CsMgF3 (Pm-3m) (-1.5% uniaxial strain along [111]) was studied in r²SCAN, where its hole mass (harmonic mean over directions) equals 1.252 m_e.

Within PBEsol, Mg2HgS2Se (P3m1, trigonal) is found to have a hole mass (harmonic mean over directions) of 0.245 m_e, a shear modulus (Hill average) of 15.83 GPa, a Young's modulus (Hill average) of 43.28 GPa, an elastic constant C11 of 81.93 GPa and an elastic constant C12 of 43.95 GPa.

Within PBEsol, Al2B3N5 (C2) (-3% biaxial strain in the (001) plane) is found to have a hole mass (harmonic mean over directions) of 0.649 m_e, an energy relative to the unstrained cell of 26.90 meV/atom and a mean in-plane stress, positive in tension of -19.26 GPa.

BaSr2P2O8 (R-3m, rhombohedral) (+4.5% biaxial strain in the (0001) plane) was studied in PBE, where its hole mass (harmonic mean over directions) equals 2.250 m_e, its energy relative to the unstrained cell equals 22.19 meV/atom and its mean in-plane stress, positive in tension equals 5.524 GPa.